near-interface V_O, amorphous HfO2 on 1L WS2, z = 3.0 Å into a-HfO2 (z = 0 at interface 2), bonding neighbors: 4 Hf by HSE06+D3(BJ) (remark: one site in one model; shallow levels aren't counted; a nearby site is lower; a lower state of another sort isn't counted; a lower structure may be missing) → stable charge across the gap of monolayer WS2 2 e